Computed values

Task: estimate the HSE result for the gallium self-interstitial next to nitrogen substituting for oxygen (Ga(i)–N(O)) in beta-gallium sesquioxide (charge +1, spin 1/2, on the O site with 3 Ga at a mean 1.87 Å, about Cs symmetry, nucleus: O with 3 Ga at 1.84 to 1.98 Å, 3.08 Å from the atom with the most spin, mean of 2 alike) (remark: this charge is never the stable one).
Answer: isotropic ¹⁷O hyperfine coupling a -77.5 MHz, axial ¹⁷O hyperfine coupling b (A∥ = a + 2b) -11.8 MHz, quadrupole coupling eQVzz/h of ¹⁷O 5.91 MHz, field-gradient asymmetry η 0.23, net spin on the atom (in its Voronoi cell) 0.077 electrons and net s spin on the atom (in its PAW sphere) 0.009 electrons